{"formula": "AlIrLi2", "sg": "I4/mmm", "xc": "PET-OMat-S (machine-learned potential)", "ΔHf [eV/atom]": -0.3}
{"formula": "Y4AlSiNO8", "sg": "P2_1/c, #14", "xc": "r²SCAN", "ΔHf [eV/atom]": -3.5}
{"formula": "VW", "sg": "Cmmm, #65", "xc": "RPA@r2SCAN", "ΔHf [eV/atom]": -0.1}
{"formula": "Sc2Ir3PdSi4", "sg": "P-4m2", "xc": "SevenNet-0 (machine-learned potential)", "ΔHf [eV/atom]": -0.9}
{"formula": "BiBr2I", "sg": "C2/m", "xc": "rev-vdW-DF2", "ΔHf [eV/atom]": -0.9}
{"formula": "InSbS4", "sg": "P-1, #2", "xc": "PBEsol", "ΔHf [eV/atom]": -0.3}
{"formula": "C6H12CuN2O8", "sg": "P-1, #2", "xc": "HSE06+D3(BJ)", "ΔHf [eV/atom]": -0.6}
{"formula": "MoSTe", "sg": "P-6m2", "xc": "r2SCAN+rVV10", "ΔHf [eV/atom]": -0.6}
{"formula": "HfAgGe2", "sg": "P4/nmm, #129", "xc": "LAK", "ΔHf [eV/atom]": -0.1}
{"formula": "InAlBSb3", "sg": "Cc, #9", "xc": "PBEsol", "ΔHf [eV/atom]": 0.2}
{"formula": "NbW3S2Se6", "sg": "P-6m2, #187", "xc": "MS0", "remark": "doubtful: it includes the strain energy of another functional's geometry", "ΔHf [eV/atom]": -0.6}
{"formula": "VPt8", "sg": "I4/mmm, #139", "xc": "PBEsol", "ΔHf [eV/atom]": -0.3}
{"formula": "Li2InBS4", "sg": "Aem2", "xc": "PET-MAD-S 1.6 (machine-learned potential)", "ΔHf [eV/atom]": -1.0}
{"formula": "SO2Cl2", "sg": "Fdd2, #43", "xc": "rev-vdW-DF2", "ΔHf [eV/atom]": -0.9}
{"formula": "Hg5PbS3Se3", "sg": "P3m1", "xc": "N12", "ΔHf [eV/atom]": -0.1}
{"formula": "MgYCu2", "sg": "Fm-3m, #225", "xc": "r²SCAN", "ΔHf [eV/atom]": -0.2}
{"formula": "Sr4BiBr5", "sg": "C2/m, #12", "xc": "mBEEF", "ΔHf [eV/atom]": -2.1}
{"formula": "C9H7N3OSe", "sg": "P-1, #2", "xc": "r2SCAN+D3(BJ)", "ΔHf [eV/atom]": -0.1}
{"formula": "TiPtPb", "sg": "F-43m, #216", "xc": "vdW-DF3-opt2", "ΔHf [eV/atom]": -0.5}
{"formula": "CaAg2S2", "sg": "P-3m1, #164", "xc": "r2SCAN+rVV10", "ΔHf [eV/atom]": -1.1}
{"formula": "MgMn2SiO6", "sg": "R3, #146", "xc": "PBEsol", "remark": "not the ground state", "ΔHf [eV/atom]": -2.2}
{"formula": "Fe2Ni9Pb", "sg": "P4/mmm, #123", "xc": "optB88-vdW", "remark": "doubtful: it includes the strain energy of another functional's geometry", "ΔHf [eV/atom]": 0.0}
{"formula": "Mg4In4Al", "sg": "Cm", "xc": "PBEsol", "ΔHf [eV/atom]": -0.1}
{"formula": "Fe2Co5", "sg": "Immm, #71", "xc": "MACE-MPA-0 (machine-learned potential)", "ΔHf [eV/atom]": 0.0}
{"formula": "BaAl2HfO6", "sg": "I-42m, #121", "xc": "MACE-MPA-0 (machine-learned potential)", "ΔHf [eV/atom]": -3.0}
{"formula": "Ti2Fe7", "sg": "Fmmm, #69", "xc": "PBEsol", "ΔHf [eV/atom]": -0.2}
{"formula": "CdAlSbSe", "sg": "R3m, #160", "xc": "PBEsol", "ΔHf [eV/atom]": -0.4}
{"formula": "FeCo4Ga5", "sg": "P4/mmm, #123", "xc": "SevenNet-l3i5 (machine-learned potential)", "ΔHf [eV/atom]": -0.3}
{"formula": "WMo2O8", "sg": "C2/m", "xc": "LDA", "remark": "doubtful: it includes the strain energy of another functional's geometry", "ΔHf [eV/atom]": -2.3}
{"formula": "Ir3Co4Pt", "sg": "P4mm, #99", "xc": "optPBE-vdW", "ΔHf [eV/atom]": 0.1}
{"formula": "Y3CuAg2Sn3", "sg": "P-62m, #189", "xc": "PET-MAD-S 1.6 (machine-learned potential)", "ΔHf [eV/atom]": -0.5}
{"formula": "La3Te4", "sg": "R-3m, #166", "xc": "rVV10", "ΔHf [eV/atom]": -1.5}